According to DFT-r2SCAN, ScAuIn2 (P4/mmm) has an average Bader volume of Sc of 12.0 Å3, an average Bader volume of Au of 26.3 Å3 and an average Bader volume of In of 22.1 Å3. According to DFT-r2SCAN, orthorhombic AlEuB₃O₇ (Cmme) has an average Eu Bader charge of 1.64 e, an average Al Bader charge of 2.59 e, an average B Bader charge of 2.43 e and an average O Bader charge of -1.65 e. At the r2SCAN+U level, orthorhombic Np₂SrBaO₆ (Cmmm) shows an unsigned on-site spin magnetic moment (Np, w/ SOC) of 2.45 μB. According to DFT-r2SCAN, hexagonal InHf₄C₂Se (P6̄m2) has a density of states at the Fermi level with spin-orbit coupling of 0.16 per eV per atom. At the r2SCAN+U level, rhombohedral PuHgTl₂Cl₆ (R3) shows a 6s-projected electron count per Tl site in the occupied bands of 2.0, an occupied Tl 6s band center relative to the valence band maximum of -3.15 eV, a 6p-projected electron count per Tl site in the occupied bands of 0.7, a 5d-projected electron count per Hg site in the occupied bands of 10, an occupied Hg 5d band center relative to the valence band maximum of -3.77 eV and a 6d-projected electron count per Pu site in the occupied bands of 2.2. At the r2SCAN+U level, tetragonal FeCuYRaO₅ (P4mm) shows a 2p-projected electron count per O site in the occupied bands of 5.2 and an occupied O 2p band center relative to the valence band maximum of -2.49 eV. According to DFT-r2SCAN, NbMnRu2 (P4/mmm) has a Nb magnetic moment of -0.05 μB, a Mn magnetic moment of 3.71 μB and a Ru magnetic moment of 0.18 μB. According to DFT-r2SCAN, orthorhombic In₃Zr₂Mg₃ (Pmmm) has a volume-normalized absorption cross section of a small nanosphere in water (400–700 nm) of 15 μm²/μm³ and a volume-normalized absorption cross section of a small nanosphere in water (700–1350 nm) of 5.1 μm²/μm³. According to DFT-r2SCAN, tetragonal Zn₂MgCuSe₄ (I4̄2m) has a shear modulus of 15.5 GPa, an elastic modulus of 42.9 GPa, a lateral contraction ratio ν of 0.38, a mass density of 4.82 g/cc, an inverse volume compressibility of 61.2 GPa and an elastic anisotropy (universal index) of 1.6. According to DFT-r2SCAN, monoclinic Mo₂NbTa₈ (C2/m) has a worst-axis ρ0λ of 9.17 ×10⁻¹⁶ Ω m². At the DFT-r2SCAN level, Ta2Ni4Zn3 (P-3m1) shows an atomic volume of 12.9 Å3/atom. According to r2SCAN + SOC, orthorhombic ZrBa₂O₄ (Pbam) has a spin-splitting energy ΔE (VB) of 0.00 meV, a linear-in-k valence-band spin-splitting parameter of 0.00 eV Å, a conduction-band spin splitting of 0.00 meV and a spin-splitting coefficient αCB of 0.00 eV Å. According to DFT-r2SCAN, tetragonal In₂ZnIrBa (P4/mmm) has a Ba magnetic moment of 0.05 μB and an Ir magnetic moment of 0.07 μB. According to r2SCAN+U, monoclinic Sn₂NpNaI₈ (P2/m) has a magnetic moment of 0.33 μB per atom. According to DFT-r2SCAN, monoclinic Mn₃Ti (Cm) has a maximum spin moment within an atomic sphere of 3.74 μB. At the DFT-r2SCAN level, rhombohedral Fe₉YLa₂ (R3̄m) shows a μ_0M_s of 1.23 T and a P(EF) of -47 %.